Simulation summary

formula & symmetry & system & theory & remark & result & lab value \\
\hline
Y3Sc7 & - & (100) film, about 8 Å thick ({110} on the underlying cubic axes) & HSE06 & - & work function 3.16 eV & - \\
Al8Ag & I4/mmm, no. 139 & (101) surface plane, d_slab = 10.9 Å & HSE06 & - & theoretical band-gap energy 0.00 eV & - \\
Zn2CdMgTe4 & Pm, no. 6 & As substituting for Te (next to 1 Cd, 2 Mg and 1 Zn), with 6.25% arsenic & r2SCAN & - & lattice constant a 7.368 angstrom; unit cell dimension b 4.414 angstrom; unit-cell parameter c 7.624 angstrom; average bond length at the dopant site (4 nearest neighbors) 2.518 angstrom; volumetric strain based on volume per atom -1.617 % & - \\
β-Ni2P2O7 & - & (110) surface plane, d_slab = 14.9 Å & sX-LDA & not the ground state & total magnetic moment per atom 0.36 Bohr magnetons per atom & - \\
BiPbK & P6_3mc, no. 186 & - & PBEsol & - & ΔEf -0.22 eV atom⁻¹ & - \\
ZrF4 & I4_1/amd, no. 141 & Ta substituting for Zr, 1 in every 8 substituted & r²SCAN+D3(BJ) & - & total spin moment ms of the cell 1 μ_B; maximum atom-resolved spin moment 0.563 μ_B & - \\
FeSc2Si2 & C2/m, no. 12 & - & MACE-MPA-0 (machine-learned potential) & - & ΔEf -0.78 eV atom⁻¹ & - \\
IrGe4 & P3_121, no. 152 & Na substituting for Ge (site 2 of 3), 1 in every 24 substituted & HSE06 & - & density of states within about 0.4 eV of the Fermi energy 0.218 states/eV per atom & - \\
Pb3TeO4I2 & C2, no. 5 & neutral vacancy on the Pb sublattice (site 3 of 3), supercell size: 30 atoms, reference: pure elements & SevenNet-0 (machine-learned potential) & - & defect formation enthalpy ΔHf 2.32 eV & - \\
Pt4Sr3Ge2 & C2/m, no. 12 & (001) surface plane, d_slab = 8.5 Å & r2SCAN & - & surface energy γ 0.80 J/m^2 & - \\
SrSiAs2 & I-42d, no. 122 & (110) surface plane, d_slab = 10.1 Å & HSE06 & - & E_vac − E_VBM 4.59 eV & - \\
rutile PbO2 & - & - & LAK & - & theoretical band-gap energy 0.00 eV & optical gap 1.7 eV (β) \\